Computed values

| Crystal | Symmetry | Method | Reflectance (450 nm) [%] | Reflectance (550 nm) [%] | Reflectance (633 nm) [%] | Reflectance (650 nm) [%] |
|---|---|---|---|---|---|---|
| tetragonal Y5RuCu4 | P4/mmm | r2SCAN | 39 | 46 | 51 | 51 |
| BaPt2As2 | C2/m | r2SCAN | 42 | 41 | 43 | 44 |
| YZn2Ge | P4/mmm | r2SCAN | 68 | 68 | 69 | 69 |
| trigonal InV2Cl6 | P-31m | r2SCAN+U+rVV10 | 13 | 10 | 8 | 8 |
| tetragonal Sr2Pd4PtSb3 | P-4m2 | r2SCAN | 41 | 57 | 59 | 58 |
| CaPdZn2 | Pnma | r2SCAN | 55 | 60 | 65 | 66 |
| orthorhombic CaLaGe2 | Amm2 | r2SCAN | 42 | 43 | 41 | 40 |
| orthorhombic La2AgSi3 | Fmmm | r2SCAN | 42 | 44 | 47 | 47 |
| tetragonal Sc3NiZn2 | P4/mmm | r2SCAN | 42 | 42 | 41 | 40 |
| rhombohedral SbAs | R3m | r2SCAN+rVV10 | 72 | 64 | 63 | 63 |
| Mo2GeC | P63/mmc | r2SCAN | 49 | 61 | 66 | 67 |
| monoclinic La4IrPd2 | C2/m | r2SCAN | 42 | 48 | 50 | 51 |